Calculated properties

Within r²SCAN on r²SCAN+rVV10 geometries, a C atom (in C3H9Si; bonded to 3 H and Si; one of 3 alike) of reacted SiMe3F (split into C3H9Si (on O) and F (on Hf)) on hydroxylated monoclinic HfO2(-111), with 2.3 terminal OH and 2.3 bridging OH per nm² (coverage 0.76 per nm²) (remark: other products may be lower) is found to have a Q_Bader of C (ground state) of -0.72 e, a Bader charge of C with the core hole (hole charge included) of -1.38 e, a core-hole-induced increase in the adsorbate's Bader electron count (overestimates CT) of 0.09 and a full span of initial-state C 1s XPS shifts within the set of like atoms (highest − lowest) of 0.39 eV.